Compound, Space group, Case, Theory, Remark, Result
clean Co(0001), -, "ordered monolayer of the carboxylic acid C13H10O2 (R-COOH → RCOO* + ½ H2, R = biphenyl-4-yl), 4.76 molecules/nm², 2 per cell", r2SCAN+rVV10 on rev-vdW-DF2 geometries, not checked against measurements; uncertain by about 0.2 μB, adsorption-induced change in the spin magnetic moment of the ferromagnetic slab 0.2 μB per molecule
amorphous In-Ga-Zn-O (In:Ga:Zn = 3:1:1), -, "O atom (bonded to 2 In and 1 Zn; 3.66 Å from the defect) at an O vacancy holding one H (charge -1; as H on metal; the missing O was bonded to 3 In and 1 Zn; nearest metals In at 2.0 Å, Zn at 2.2 Å, In at 2.3 Å, In at 2.3 Å and Ga at 3.0 Å)", DFT (r2SCAN), "such values missed their lab check; a learned potential made the glass; it may ionize in a larger cell; metals trap two of the electrons, and in HSE06 such forms are almost never as stable as charge +1; includes a lasting rearrangement of the glass", ¹⁷O quadrupole coupling constant (C_Q) 5.98 MHz; EFG tensor asymmetry 0.24
cubic Ir, Fm-3m, "vacancy-mediated migration of Sb, Ir-site substitutional–vacancy pair, vacancy also on the Ir site", DFT (r2SCAN), not checked against measurements, "migration energy for three-dimensional diffusion 2.70 eV; highest saddle-point energy for solute jumps, relative to the most stable solute–vacancy pair 0.79 eV; vacancy–solute binding energy, positive for attraction 0.62 eV"
regular Si-Si bond with 2 added H atoms near the Si4O5N2/Si(001) interface, -, distance from interface 2 into the amorphous Si4O5N2: 0.1 Å, hybrid DFT (HSE06), one site in one model; one charge is only metastable; the passivant doesn't stay bonded at the defect; the defect moves or rebonds away from this site; this method missed its lab check, "E_t − E_v (+2/0), Si -0.15 eV"
the reaction Al(CH3)Cl2* → AlCl2* + CH3* on Al-terminated NiAl(100), -, -, RPBE//rev-vdW-DF2, -, activation barrier relative to the adsorbed reactant 0.64 eV; saddle-point energy with respect to the gaseous reactant -1.07 eV
2H-WSe2, P63/mmc, "P on Se's site, net spin 1 μB at charge 0 and 0 μB at charge -1", HISS, from an extrapolated curve; such values missed their lab check, "lattice relaxation energy in charge state 0, starting from the relaxed structure of charge state -1 0.03 eV; electron–phonon coupling strength (Huang–Rhys factor) in charge state 0, from the geometry of charge state -1 1.7"
cubic Y2O3, Ia-3, "Zn on the Y site (Zn_Y), charge +2, spin 3/2, on the Y site with 6 O at a mean 2.28 Å, about C3 symmetry, nucleus: O with 3 Y at 2.30 to 2.39 Å, with the most spin, mean of 3 alike", hybrid DFT (HSE06), "a lower, rearranged state exists; the ground state is unsure", ¹⁷O HFC principal value A_ii (lowest in magnitude) 27.2 MHz; ¹⁷O A-tensor eigenvalue of intermediate magnitude 27.7 MHz; ¹⁷O HFC principal value A_ii (greatest in magnitude) -94.3 MHz; core-polarization contribution to the ¹⁷O isotropic hyperfine coupling constant 34.5 MHz
the reactant complex of the gas-phase protolysis In(OH)F2 + H2O → In(OH)2F + HF, -, singlet, PBE0-D3(BJ)//ωB97X-D3(BJ), not checked against measurements, relative enthalpy ΔH at 298 K (isolated reactants taken as zero) -83.5 kJ mol⁻¹
amorphous Si52N56H16 (a model of Si-rich SiN:H at 13 at.% H concentration), -, "reaction Si-Si + NH3 → Si-NH2 + H-Si of one molecule with one Si-Si bond, one bond, 2.43 Å, low-TS site, attacked Si: 3 N, 1 Si, leaving Si: 1 H, 2 N, 1 Si, at 106°, 110° and 117° to the bond", rev-vdW-DF2 on r2SCAN+rVV10 geometries, "barely checked against measurements; the glass is a bond-switching model; other bonds change too; probably about 0.2 eV too low, to judge by coupled cluster on molecules; the highest of 2 saddles; leaves out any barrier to the bond's final parting; a higher saddle may lie on the way", E_TS (vs. free gas + empty glass) 1.17 eV; activation energy relative to the molecule's lowest-energy state next to the bond 1.52 eV
O/Ru(0001) penetration TS, -, "end states: most stable surface site and most stable subsurface site down to 2.15 Å, moving atom: the most weakly adsorbed of 9 O per cell (15.7 nm⁻²), others remain adsorbed", rev-vdW-DF2, -, lower of the two O vibrational frequencies perpendicular to the path (host atoms fixed) 611 1/cm; upper transverse-mode frequency of oxygen in the rigid-lattice approximation 780 1/cm
orthorhombic RhSi, Pnma, Ta interstitial (Ta_i), PBEsol on r2SCAN geometries, not checked against measurements; it pushes an atom of Rh off its site, solution energy of Ta relative to bulk Ta 3.93 eV
amorphous In-Ga-Zn-O (In:Ga:Zn = 2:1:2), -, "In atom (bonded to 6 O at 2.10 to 2.33 Å), quenched, defect-free, sample ID 6", DFT (r2SCAN), "such values missed their lab check, which had only other elements; a learned potential made the glass", QCC C_Q for In-115 216 MHz; EFG tensor asymmetry 0.15